Within SevenNet-l3i5 (machine-learned potential), the (110) surface of rock-salt SrSe (Fm-3m) (6.6 Å film) is found to have a surface energy of 0.75 J/m^2.
Within MACE-MPA-0 (machine-learned potential), the MoSiC2 (11-20) surface (P3m1, no. 156) (slab thickness = 7.7 Å) is found to have a surface energy of 2.10 J/m^2.